Calculated properties

Cr₃BeSiB₄ [Imm2, orthorhombic] by r2SCAN => logarithmic moment ω_log of the Eliashberg spectral function at the r2SCAN level 32.0 meV, λL (clean limit, r2SCAN) 70 nm, clean-limit coherence length (r2SCAN) 443 nm, r2SCAN superconducting gap anisotropy on the Fermi surface 122 %, λ⟨ω²⟩ (r2SCAN) 634 meV²
Zr2H3Se [P-3m1] by r2SCAN => logarithmic moment ω_log of the Eliashberg spectral function at the r2SCAN level 19.7 meV, λ⟨ω²⟩ (r2SCAN) 1154 meV²
ZrRhIn [P6̄2m, hexagonal] by r2SCAN => logarithmic moment ω_log of the Eliashberg spectral function at the r2SCAN level 8.4 meV, λL (clean limit, r2SCAN) 109 nm, clean-limit coherence length (r2SCAN) 27 nm, r2SCAN superconducting gap anisotropy on the Fermi surface 54 %, λ⟨ω²⟩ (r2SCAN) 158 meV²
In₄SeS₄ [I4/m, tetragonal] by r2SCAN => logarithmic moment ω_log of the Eliashberg spectral function at the r2SCAN level 16.0 meV, λL (clean limit, r2SCAN) 62 nm, clean-limit coherence length (r2SCAN) 753 nm, r2SCAN superconducting gap anisotropy on the Fermi surface 38 %, λ⟨ω²⟩ (r2SCAN) 181 meV²